Simulation summary

Within r2SCAN+rVV10, SrBi2O4 [C2/m] is found to have a m*$_{DOS}$,e of 1.16 m₀, a minimum directional electron effective mass of 0.26 m₀, a maximum directional electron effective mass of 4.67 m₀, a vertical energy gap from the conduction band edge to the next band up of 0.42 eV, a m*$_{DOS}$,h of 4.57 m₀ and a smallest principal effective mass of holes of 1.15 m₀.

Within DFT (r2SCAN), BaLaSbSe [F-43m] is found to have a m*$_{DOS}$,e of 0.71 m₀, a minimum directional electron effective mass of 0.36 m₀, a maximum directional electron effective mass of 0.36 m₀, a vertical energy gap from the conduction band edge to the next band up of 0.00 eV, a m*$_{DOS}$,h of 1.65 m₀ and a smallest principal effective mass of holes of 0.86 m₀.

PtS2 [P63mc] was studied in r2SCAN+rVV10, where its m*$_{DOS}$,e equals 1.16 m₀, its minimum directional electron effective mass equals 0.33 m₀, its maximum directional electron effective mass equals 0.41 m₀, its vertical energy gap from the conduction band edge to the next band up equals 1.05 eV, its m*$_{DOS}$,h equals 8.10 m₀ and its smallest principal effective mass of holes equals 1.76 m₀.

Within r2SCAN+rVV10, As$_{2}$HgO$_{6}$ [P-31m] is found to have a m*$_{DOS}$,e of 0.23 m₀, a minimum directional electron effective mass of 0.23 m₀, a maximum directional electron effective mass of 0.24 m₀, a vertical energy gap from the conduction band edge to the next band up of 3.97 eV, a m*$_{DOS}$,h of 6.87 m₀ and a smallest principal effective mass of holes of 0.73 m₀.

Within DFT (r2SCAN), O$_{4}$PbSr$_{3}$ [Fmm2] is found to have a m*$_{DOS}$,e of 1.41 m₀, a minimum directional electron effective mass of 0.804 m₀, a maximum directional electron effective mass of 1.593 m₀, a vertical energy gap from the conduction band edge to the next band up of 0.22 eV, a m*$_{DOS}$,h of 0.913 m₀ and a smallest principal effective mass of holes of 0.322 m₀.

monoclinic Zr2PNI2 [P21/m] was studied in r2SCAN+D4, where its m*$_{DOS}$,e equals 1.20 m₀, its smallest vertical gap to the next band up among states near the conduction band edge equals 0.62 eV, its minimum directional electron effective mass equals 0.27 m₀, its vertical energy gap from the conduction band edge to the next band up equals 0.76 eV, its m*$_{DOS}$,h equals 0.72 m₀ and its minimum energy spacing between the highest and second-highest valence bands near the band edge equals 0.07 eV.

BaMn2As2 [I4/mmm] was studied in DFT (r2SCAN), where its m*$_{DOS}$,e equals 0.64 m₀, its minimum directional electron effective mass equals 0.29 m₀, its maximum directional electron effective mass equals 0.97 m₀, its vertical energy gap from the conduction band edge to the next band up equals 0.46 eV, its m*$_{DOS}$,h equals 1.69 m₀ and its smallest principal effective mass of holes equals 0.48 m₀.

Within r2SCAN+rVV10, AlReSi [C2] is found to have a m*$_{DOS}$,e of 1.67 m₀, a minimum directional electron effective mass of 0.31 m₀, a maximum directional electron effective mass of 0.96 m₀, a vertical energy gap from the conduction band edge to the next band up of 1.00 eV, a m*$_{DOS}$,h of 0.69 m₀ and a smallest principal effective mass of holes of 0.20 m₀.

Within DFT (r2SCAN), HfLi$_{2}$N$_{2}$ [P-3m1] is found to have a m*$_{DOS}$,e of 2.81 m₀, a minimum directional electron effective mass of 0.52 m₀, a maximum directional electron effective mass of 4.23 m₀, a vertical energy gap from the conduction band edge to the next band up of 2.89 eV, a m*$_{DOS}$,h of 1.39 m₀ and a smallest principal effective mass of holes of 0.42 m₀.

S$_{4}$SiSn$_{2}$ [P2/c] was studied in r2SCAN+rVV10, where its m*$_{DOS}$,e equals 1.06 m₀, its minimum directional electron effective mass equals 0.42 m₀, its maximum directional electron effective mass equals 1.33 m₀, its vertical energy gap from the conduction band edge to the next band up equals 0.71 eV, its m*$_{DOS}$,h equals 1.25 m₀ and its smallest principal effective mass of holes equals 0.18 m₀.

Within DFT (r2SCAN), HgPSSe$_{2}$ [P-1] is found to have a m*$_{DOS}$,e of 0.56 m₀, a minimum directional electron effective mass of 0.22 m₀, a maximum directional electron effective mass of 1.56 m₀, a vertical energy gap from the conduction band edge to the next band up of 0.58 eV, a m*$_{DOS}$,h of 2.11 m₀ and a smallest principal effective mass of holes of 0.52 m₀.

Within DFT (r2SCAN), MgO$_{6}$TeZn$_{2}$ [R3] is found to have a m*$_{DOS}$,e of 0.311 m₀, a minimum directional electron effective mass of 0.313 m₀, a maximum directional electron effective mass of 0.321 m₀, a vertical energy gap from the conduction band edge to the next band up of 4.38 eV, a m*$_{DOS}$,h of 18.413 m₀ and a smallest principal effective mass of holes of 3.219 m₀.

Within DFT (r2SCAN), wurtzite ZnTe [P63mc] is found to have a m*$_{DOS}$,e of 0.116 m₀, a minimum directional electron effective mass of 0.10 m₀, a maximum directional electron effective mass of 0.13 m₀, a vertical energy gap from the conduction band edge to the next band up of 0.22 eV, a m*$_{DOS}$,h of 1.21 m₀ and a smallest principal effective mass of holes of 0.678 m₀. Experimentally, ZnTe (F-43m) has an electron mass of 0.12 m_e (average weighted mass). Experimentally, ZnTe (zincblende, F-43m) has a hole mass of 0.65 m_e (300 K).

Within r2SCAN+rVV10, InSiTe$_{3}$ [R-3] is found to have a m*$_{DOS}$,e of 1.38 m₀, a minimum directional electron effective mass of 0.32 m₀, a maximum directional electron effective mass of 0.80 m₀, a vertical energy gap from the conduction band edge to the next band up of 0.62 eV, a m*$_{DOS}$,h of 5.37 m₀ and a smallest principal effective mass of holes of 0.51 m₀.

BaSn2I6 [R-3m] was studied in r2SCAN+rVV10, where its m*$_{DOS}$,e equals 0.58 m₀, its minimum directional electron effective mass equals 0.29 m₀, its maximum directional electron effective mass equals 14.96 m₀, its vertical energy gap from the conduction band edge to the next band up equals 0.12 eV, its m*$_{DOS}$,h equals 2.75 m₀ and its smallest principal effective mass of holes equals 1.05 m₀.

Na$_{3}$SbSe$_{3}$ [P2$_{1}$3] was studied in DFT (r2SCAN), where its m*$_{DOS}$,e equals 6.72 m₀, its minimum directional electron effective mass equals 1.53 m₀, its maximum directional electron effective mass equals 1.53 m₀, its vertical energy gap from the conduction band edge to the next band up equals 0.00 eV, its m*$_{DOS}$,h equals 14.04 m₀ and its smallest principal effective mass of holes equals 5.60 m₀.

Within DFT (r2SCAN), As$_{3}$O$_{16}$PSb$_{4}$ [P2$_{1}$/m] is found to have a m*$_{DOS}$,e of 3.74 m₀, a minimum directional electron effective mass of 0.72 m₀, a maximum directional electron effective mass of 10.33 m₀, a vertical energy gap from the conduction band edge to the next band up of 0.02 eV, a m*$_{DOS}$,h of 2.53 m₀ and a smallest principal effective mass of holes of 0.51 m₀.

zinc(II) bromide [R-3m] was studied in r2SCAN+D4, where its m*$_{DOS}$,e equals 1.11 m₀, its smallest vertical gap to the next band up among states near the conduction band edge equals 2.84 eV, its minimum directional electron effective mass equals 0.46 m₀, its maximum directional electron effective mass equals 0.69 m₀, its vertical energy gap from the conduction band edge to the next band up equals 2.93 eV and its m*$_{DOS}$,h equals 7.20 m₀.

Ge$_{2}$O$_{7}$Pb$_{2}$Tl$_{2}$ [P-3m1] was studied in DFT (r2SCAN), where its m*$_{DOS}$,e equals 0.77 m₀, its minimum directional electron effective mass equals 0.45 m₀, its maximum directional electron effective mass equals 0.60 m₀, its vertical energy gap from the conduction band edge to the next band up equals 1.66 eV, its m*$_{DOS}$,h equals 5.22 m₀ and its smallest principal effective mass of holes equals 1.68 m₀.

CsPZn [P4/nmm] was studied in r2SCAN+rVV10, where its m*$_{DOS}$,e equals 0.37 m₀, its minimum directional electron effective mass equals 0.19 m₀, its maximum directional electron effective mass equals 1.57 m₀, its vertical energy gap from the conduction band edge to the next band up equals 1.46 eV, its m*$_{DOS}$,h equals 2.94 m₀ and its smallest principal effective mass of holes equals 0.36 m₀.

AgNO$_{3}$·H$_{2}$O [C2] was studied in r2SCAN+D4, where its m*$_{DOS}$,e equals 2.13 m₀, its smallest vertical gap to the next band up among states near the conduction band edge equals 0.83 eV, its minimum directional electron effective mass equals 0.82 m₀, its vertical energy gap from the conduction band edge to the next band up equals 0.88 eV, its m*$_{DOS}$,h equals 7.15 m₀ and its minimum energy spacing between the highest and second-highest valence bands near the band edge equals 0.04 eV.

Within DFT (r2SCAN), IrSbTe [P2$_{1}$3] is found to have a m*$_{DOS}$,e of 0.89 m₀, a r2SCAN electron effective mass m$_{n}$* (minimum over directions) of 0.93 m₀, a r2SCAN electron effective mass along the heaviest direction of 0.93 m₀, a vertical energy gap from the conduction band edge to the next band up of 0.38 eV, a m*$_{DOS}$,h of 1.87 m₀ and a smallest principal effective mass of holes of 0.33 m₀.

Within DFT (r2SCAN), O$_{3}$Rb$_{2}$Sn$_{2}$ [R-3m] is found to have a m*$_{DOS}$,e of 0.79 m₀, a minimum directional electron effective mass of 0.42 m₀, a maximum directional electron effective mass of 0.62 m₀, a vertical energy gap from the conduction band edge to the next band up of 0.00 eV, a m*$_{DOS}$,h of 0.26 m₀ and a smallest principal effective mass of holes of 0.24 m₀.

CIn$_{2}$N$_{2}$O$_{2}$ [P-3m1] was studied in DFT (r2SCAN), where its m*$_{DOS}$,e equals 0.42 m₀, its minimum directional electron effective mass equals 0.41 m₀, its maximum directional electron effective mass equals 0.45 m₀, its vertical energy gap from the conduction band edge to the next band up equals 2.58 eV, its m*$_{DOS}$,h equals 8.32 m₀ and its smallest principal effective mass of holes equals 1.73 m₀.